DFT results

Within r2SCAN+rVV10, beta-MoB2 (space group R-3m) is found to have a magnetic moment of 0.00 μB per atom.
Hf2CuSi4 (space group Cmcm, orthorhombic) was studied in r2SCAN, where its magnetic moment equals 0.00 μB per atom.
Within r2SCAN, Ba2IrGa (space group P-3m1, trigonal) is found to have a magnetic moment of 0.00 μB per atom.
Within r2SCAN+rVV10, CuAl3P2Se2 (space group P-4m2, tetragonal) is found to have a magnetic moment of 0.00 μB per atom.
ThTc (space group Cmcm, orthorhombic) was studied in PBE, where its magnetic moment equals 0.00 μB per atom.
Within r2SCAN+rVV10, MgSnI4 (space group P-3m1, trigonal) is found to have a magnetic moment of 0.00 μB per atom.
Sr2PN3 (space group Cmcm) was studied in r2SCAN, where its magnetic moment equals 0.00 μB per atom.
Within r2SCAN, TaW3B4 (space group Amm2) is found to have a magnetic moment of 0.00 μB per atom.
Within r2SCAN+rVV10, SrAl4 (space group I4/mmm, tetragonal) is found to have a magnetic moment of 0.00 μB per atom.
Na2BiF5 (space group Cm, monoclinic) was studied in r2SCAN, where its magnetic moment equals 0.00 μB per atom.
Within r2SCAN, Th2Rh2Pb (space group Cmmm, orthorhombic) is found to have a magnetic moment of 0.00 μB per atom.
Within r2SCAN+rVV10, AuThN (space group R-3m, rhombohedral) is found to have a magnetic moment of 0.00 μB per atom.
Within r2SCAN+rVV10, SrInSiH (space group P-3m1, trigonal) is found to have a magnetic moment of 0.00 μB per atom.
NbReSe4 (space group Pmn21) was studied in optB86b-vdW, where its magnetic moment equals 0.00 μB per atom.
Within r2SCAN, YSiAs2F13 (space group P1, triclinic) is found to have a magnetic moment of 0.00 μB per atom.
Within r2SCAN, α′-digallium trisulfide (space group Cc, monoclinic) is found to have a magnetic moment of 0.00 μB per atom.